Calculated properties

When K2Pd(CN)4 (I41/amd) is calculated with PBE0, the magnetization M is 0.00 μB/atom.
When Zr5Sn4 (P63/mcm) is calculated with DFT (r2SCAN), the magnetization M is 0.00 μB/atom.